{"compound": "fluorinated monoclinic HfO2(-111) surface with 18.3 F atoms per nm²", "system": "one impact of a neutral 25 eV F atom, incident along the normal, aimed at a point 0.1 Å from the highest Hf atom, on a line that passes 0.54 Å from F 1.8 Å above the top and 0.10 Å from Hf at the top, slab at 0 K", "method": "r²SCAN molecular dynamics", "remark": "one trajectory, not a mean", "energy of the most energetic F recoil in the target [eV]": 14.22}